Calculations on Bi on the Sn site in TiSnS₃Se (P3m1) (1 in every 4 substituted) with LDA (remark: doubtful) yield a net spin moment of the cell of 0.000 μB and a largest spin moment on one atom of 0.000 μB.
Calculations on P on the O site in rutile-type SiO₂ (-3.6% biaxial strain in the (001) plane, 1/16 doping) with PBE+rVV10L yield a net spin moment of the cell of 1 μB and a largest spin moment on one atom of 0.389 μB.
With SCAN, we obtain for Bi on the Se site (site 4 of 4) in CdMn₃Se₄ (P3m1) (25% Bi doping, +2.4% biaxial strain in the (0001) plane) a net spin moment of the cell of 14 μB and a largest spin moment on one atom of 4.488 μB.
Calculations on a neutral Ti-on-Sr antisite in cubic SrTiO3 (Pm-3m) (40-atom cell) with PBE+U yield a net spin moment of the cell of 2 μB and a largest spin moment on one atom of 1.855 μB.
Calculations on a neutral Zn vacancy in Zn2SSe (C222) (under +0.75% of biaxial strain in the (110) plane ({100} on the underlying cubic axes), 32-atom cell) with PBE+D3(BJ) (remark: doubtful: the moment doesn't fit the electron count, so bands are partly filled on this k-mesh) yield a net spin moment of the cell of 0.875 μB and a largest spin moment on one atom of 0.233 μB.
With PBEsol, we obtain for neutral Sb on the I site in Ba₂SbI (P3m1) (36-atom supercell) a net spin moment of the cell of 2 μB.
With MS2, we obtain for a neutral Si-site vacancy (site 1 of 3) in Ge₃Si₃N₈ (Cc) (28-atom supercell) a net spin moment of the cell of 2 μB and a largest spin moment on one atom of 0.289 μB.
With rev-vdW-DF2, we obtain for a neutral S-site vacancy (site 3 of 4) in HfSnS₄ (P3m1) (24-atom supercell) (remark: doubtful: the moment doesn't fit the electron count, so bands are partly filled on this k-mesh) a net spin moment of the cell of 1.138 μB and a largest spin moment on one atom of 0.169 μB.
Calculations on a neutral Al vacancy (site 1 of 2) in ScAl2InO6 (R3) (40-atom cell) with RPBE yield a net spin moment of the cell of 2.999 μB and a largest spin moment on one atom of 0.439 μB.
With PBEsol, we obtain for N on the O site (6-fold site) in Sr₂ZrTiO₆ (I4/m) (with 16.7% nitrogen) a net spin moment of the cell of 1 μB and a largest spin moment on one atom of 0.537 μB.
Calculations on a neutral Co-on-Al antisite (next to 6 Al, 4 Co and 4 Ir) in IrCoCuAl3 (P4mm) (24-atom cell) with LDA (remark: doubtful) yield a net spin moment of the cell of 3.774 μB.
Calculations on vanadium on the W site in Li₂TiWO₆ (R3) (1 in every 4 substituted) with PBE (remark: doubtful) yield a net spin moment of the cell of 0.942 μB and a largest spin moment on one atom of 0.120 μB.
With r²SCAN, we obtain for a neutral O-site vacancy (9-fold site) in SrCeO₃ (P3m1) (45-atom supercell) a net spin moment of the cell of 2 μB and a largest spin moment on one atom of 0.335 μB.
With optB88-vdW, we obtain for Hg substituting for Ga in InGaSe2 (P63mc) (under -1.5% of biaxial strain in the (0001) plane, 1 in 8) (remark: doubtful: the moment doesn't fit the electron count, so bands are partly filled on this k-mesh) a net spin moment of the cell of 0.538 μB and a largest spin moment on one atom of 0.028 μB.
Calculations on a neutral N vacancy (next to 1 Al and 3 B) in AlBN2 (P3m1) (36-atom cell) with PBEsol (remark: doubtful) yield a net spin moment of the cell of 0.125 μB and a largest spin moment on one atom of 0.007 μB.
Calculations on Br on the S site in sulvanite-type Cu₃TaS₄ (1 in every 16 substituted) with PBEsol (remark: doubtful) yield a net spin moment of the cell of 0.997 μB.
With PBE, we obtain for Cu on the Mg site (site 1 of 3) in MgZnO₂ (P3m1) (1 in every 9 substituted) a net spin moment of the cell of 1 μB and a largest spin moment on one atom of 0.744 μB.
Calculations on a neutral Sb-site vacancy (site 1 of 2) in GaAl₃Sb₂As₂ (Pm) (32-atom supercell) with r²SCAN yield a net spin moment of the cell of 0.999 μB and a largest spin moment on one atom of 0.207 μB.
With LDA, we obtain for a neutral interstitial H atom in trigonal Se (P3₁21) (27-atom supercell) (remark: doubtful) a net spin moment of the cell of 0.333 μB and a largest spin moment on one atom of 0.069 μB.
With SCAN, we obtain for a neutral Cd-site vacancy in CdHgSTe (P3m1) (+0.8% biaxial strain in the (0001) plane of the ordered structure, 36-atom supercell) (remark: doubtful) a net spin moment of the cell of 0.376 μB and a largest spin moment on one atom of 0.076 μB.
With PBEsol, we obtain for a neutral Al vacancy (next to 1 As and 3 Sb) in Al2Ga2AsPSb2 (Pm) (32-atom cell) (remark: doubtful) a net spin moment of the cell of 0.140 μB and a largest spin moment on one atom of 0.023 μB.
With BLYP, we obtain for a neutral Si-site vacancy in β-Si₃N₄ (28-atom supercell) a net spin moment of the cell of 4 μB and a largest spin moment on one atom of 0.627 μB.
Calculations on Zn on the Ga site (site 2 of 3) in InGa₃O₆ (R3) (with 16.7% zinc) with PBE+D3(BJ) (remark: doubtful) yield a net spin moment of the cell of 0.001 μB and a largest spin moment on one atom of 0.000 μB.
With PBEsol+D3(BJ), we obtain for Al on the Mg site (site 2 of 3) in MgSnO₂ (Pm) (1 in every 6 substituted) (remark: doubtful) a net spin moment of the cell of 0.002 μB and a largest spin moment on one atom of 0.000 μB.
With PBE, we obtain for Bi on the Ge site (site 1 of 2) in SnGe₂SiO₈ (Cmm2) (1 in every 4 substituted) (remark: doubtful) a net spin moment of the cell of 0.130 μB and a largest spin moment on one atom of 0.029 μB.
With PBEsol+U, we obtain for a neutral interstitial H atom in NiO (R3̄m) (28-atom supercell) a net spin moment of the cell of 1 μB and a largest spin moment on one atom of 1.675 μB.
With LDA, we obtain for Ta on the Zr site in ZrO₂ (P4₂/nmc) (with 25% tantalum) (remark: doubtful: the moment doesn't fit the electron count, so bands are partly filled on this k-mesh) a net spin moment of the cell of 0.782 μB and a largest spin moment on one atom of 0.352 μB.
With LDA, we obtain for Br on the S site in 2H-MoSSe (1 in every 8 substituted) (remark: doubtful) a net spin moment of the cell of 0.000 μB and a largest spin moment on one atom of 0.000 μB.
Calculations on a neutral As vacancy (site 1 of 5) in In2Al3As5 (Cm) (30-atom cell) with PBE (remark: doubtful) yield a net spin moment of the cell of 0.333 μB and a largest spin moment on one atom of 0.114 μB.
With r²SCAN, we obtain for Ti on the Cr site in CdCr₂Se₄ spinel (with 25% titanium) a net spin moment of the cell of 10 μB and a largest spin moment on one atom of 3.208 μB.
Calculations on F substituting for O (site 5 of 8) in NbVMoO8 (Cm) (6.25% F) with PBEsol (remark: doubtful) yield a net spin moment of the cell of 0.389 μB and a largest spin moment on one atom of 0.114 μB.
Calculations on neutral Ga on the As site (next to 4 Ga) in InGaAsP (Pmm2) (24-atom supercell) with PBEsol (remark: doubtful) yield a net spin moment of the cell of 0.469 μB and a largest spin moment on one atom of 0.050 μB.